{"formula": "ordered SnSe1.75S0.25", "sg": "P1", "xc": "r2SCAN", "conduction-band effective mass [mₑ]": 0.28}
{"formula": "Cs2SiF6", "sg": "Fm-3m", "case": "(110) face, t_film = 9.4 Å", "xc": "PET-OMAD-S (machine-learned potential)", "specific surface energy [J/m^2]": 0.15}
{"formula": "In3GaTe2Se2", "sg": "P3m1", "case": "neutral In-on-Te antisite (next to 3 In), 32-atom cell, from the pure elements", "xc": "PBE+D3(BJ)", "remark": "doubtful", "defect formation enthalpy ΔH_f [eV]": 1.67}
{"formula": "rutile TiO2", "sg": "P4_2/mnm", "case": "neutral Ti-site vacancy (V_Ti), simulation box of 24 atoms", "xc": "LAK", "net spin magnetisation per cell [μB]": 4, "max. atomic spin moment m_s [μB]": 0.681}
{"formula": "PtNiCu6", "sg": "P4/mmm", "xc": "PBEsol", "remark": "doubtful", "electronic DOS in a window of about ±0.4 eV centered on the Fermi energy [states/eV per atom]": 0.517}
{"formula": "Ge3Si3N8", "sg": "P-6", "xc": "PBEsol", "cell volume per atom [Å^3/atom]": 11.5}
{"formula": "KAlTe2", "sg": "I4/mcm", "xc": "PET-MAD-S 1.6 (machine-learned potential)", "heat of formation [eV/atom]": -0.99}
{"formula": "beta-Sn3N4", "case": "(0001) face, t_film = 3.4 Å", "xc": "r2SCAN", "specific surface energy [J/m^2]": 0.99}
{"formula": "Pb2SnO3", "sg": "P2_1/m", "case": "sheet, number of layers: 1", "xc": "LDA", "E_vac − E_CBM [eV]": 2.15}
{"formula": "ordered W0.5Mo0.5Te2", "sg": "Cm", "case": "sheet, 2 ML", "xc": "vdW-DF2", "remark": "doubtful", "ionization potential (IP) [eV]": 5.03}
{"formula": "NiSbSe", "sg": "P2_13", "case": "neutral Ni antisite on the Se site (Ni_Se), 24-atom supercell, referenced to the pure elements", "xc": "r2SCAN", "defect formation enthalpy ΔH_f [eV]": 2.22}
{"formula": "ordered Mg0.6Zn0.4O", "sg": "C2/m", "xc": "LDA", "compression modulus [GPa]": 187}
{"formula": "BaNaP6", "sg": "Cm", "case": "Hf substitutional on Na (Hf_Na), site fraction 1/4", "xc": "PBE", "unit-cell edge length a [Å]": 9.285, "lattice constant b [Å]": 7.236, "cell length c [Å]": 6.143, "average distance from the impurity site to the 4 nearest atoms [Å]": 2.653, "change in average atomic volume [%]": 0.197}
{"formula": "ordered In0.4Ga0.4Al0.2P", "sg": "R3m", "case": "(11-20) face, t_film = 7.9 Å", "xc": "HSEsol", "ionization potential (IP) [eV]": 5.85}
{"formula": "CuAl2-type AgIn2", "case": "neutral In self-interstitial (In_i), 24-site supercell, μ_Ag at the Ag-rich limit", "xc": "PET-OMAD-S (machine-learned potential)", "remark": "doubtful", "defect formation enthalpy ΔH_f [eV]": 1.27}
{"formula": "L10 FeNi", "sg": "P4/mmm", "case": "(110) surface, 7.0 Å film", "xc": "AM05", "net magnetization [μB per atom]": 1.68}
{"formula": "ZrSn2S6", "sg": "C2/m", "xc": "HSE06@PBE", "calculated band gap [eV]": 1.32}
{"formula": "ordered Na0.5Li0.5NbO3", "sg": "R3", "case": "neutral Na antisite on the Li site (Na_Li), 40-atom supercell, referenced to the pure elements", "xc": "PBE", "defect formation enthalpy ΔH_f [eV]": 0.36}
{"formula": "GaS", "case": "neutral S antisite on the Ga site (S_Ga) in a sheet, simulation box of 36 atoms", "xc": "PBE", "net spin magnetisation per cell [μB]": 1, "max. atomic spin moment m_s [μB]": 0.272}
{"formula": "ZnSb2O4", "sg": "P42/mbc", "case": "Al substituting for Zn, 1 in 4", "xc": "PBE", "substitution energy [eV]": -2.67}
{"formula": "Nb2WVO8", "sg": "Cmm2", "xc": "AM05", "remark": "not the ground state", "net magnetization [μB per atom]": 0.19}
{"formula": "ScAlO3", "sg": "R-3", "case": "neutral Sc-site vacancy (V_Sc), 40-atom supercell, referenced to the pure elements", "xc": "PBEsol", "remark": "doubtful: it includes the strain energy of another functional's geometry", "defect formation enthalpy ΔH_f [eV]": 12.77}
{"formula": "ordered In0.5Al0.5P", "sg": "Cm", "xc": "PBEsol", "m_h* (harmonic average over directions) [mₑ]": 0.319}
{"formula": "ZnAlInSe4", "sg": "I-4", "xc": "r2SCAN", "unit-cell edge length a [Å]": 5.592, "cell length c [Å]": 11.51}
{"formula": "WZ AlAs", "xc": "rSCAN", "calculated largest eigenvalue gap in the neighborhood of the Fermi level [eV]": 2.103, "calculated E_gap (HOMO-LUMO) [eV]": 2.103, "observed": "AlAs (zincblende, F-43m): band gap = 2.15 eV (298 K)"}
{"formula": "SrPb3S2Se2", "sg": "R-3m", "xc": "PBEsol", "unit-cell edge length a [Å]": 4.267, "cell length c [Å]": 41.81}
{"formula": "matlockite-type SrFCl", "case": "(100) face, t_film = 10.4 Å", "xc": "PBE", "E_vac − E_CBM [eV]": 1.44}
{"formula": "alpha-Si3N4", "case": "S substitutional on N (S_N) (site 3 of 4), site fraction 1/16", "xc": "r2SCAN+rVV10", "net spin magnetisation per cell [μB]": 1, "max. atomic spin moment m_s [μB]": 0.186}
{"formula": "HfGe2", "sg": "Cmcm", "case": "(010) surface, 22.1 Å film", "xc": "PBE", "WF [eV]": 4.17}
{"formula": "In2Al3", "sg": "P-1", "xc": "LDA", "remark": "doubtful", "electronic DOS in a window of about ±0.4 eV centered on the Fermi energy [states/eV per atom]": 0.411}
{"formula": "CuBiTeSe", "sg": "Pmc2_1", "case": "(010) face, t_film = 8.7 Å", "xc": "PET-OMAD-S (machine-learned potential)", "specific surface energy [J/m^2]": 0.24}
{"formula": "Sn2Ge3SiN8", "sg": "C2/m", "case": "neutral Li interstitial, 28-atom cell, from the pure elements", "xc": "LDA", "remark": "doubtful: it includes the strain energy of another functional's geometry", "defect formation enthalpy ΔH_f [eV]": 1.11}